DFT results

At the r2SCAN meta-GGA level, a (101)-oriented surface of ordered W1.5Mo0.5Cr [P4/mmm, no. 123] (5.8 Å film) shows a calculated E_g of 0.00 eV.